HSE gives orthorhombic Nb-Ti-Mo compound NbTiMo₄ (Cmm2) an atomic volume of 15.8 Å³/atom.
r²SCAN predicts that TaNiCu4 (F-43m) has a ΔEf of 0.04 eV atom⁻¹.